DFT results

HISS gives a film, in (11-20) orientation, of intermetallic IrCo2Ni (~8 Å thick) (remark: doubtful: the run may have ended in a false, metastable or unconverged electronic or spin state) a total magnetic moment per atom of 1.37 μ_B/atom.
HSEsol predicts that tetragonal C4CuN6 (P42/mnm, #136) has a total magnetic moment per atom of 0.09 μ_B/atom.
hybrid DFT (HSE06) predicts that tetragonal intermetallic Pt2NiZn (I4/mmm, #139) has a total magnetic moment per atom of 0.40 μ_B/atom.
DFT (LDA) predicts that trigonal strontium iridium oxide SrIr2O6 (P-31m, #162) has a total magnetic moment per atom of 0.00 μ_B/atom.